Calculated properties

Al₀.₉₃₇₅Ga₀.₀₆₂₅P₀.₄₃₇₅Sb₀.₅₆₂₅/Cd₀.₅Mg₀.₅S₀.₉₃₇₅Te₀.₀₆₂₅ interface, coherently strained to (110)-oriented InP
functional: HSE06 + spin-orbit coupling
hole barrier from the first layer into the second: 1.555 eV
computed first layer's gap: 1.427 eV
computed second layer's gap: 2.526 eV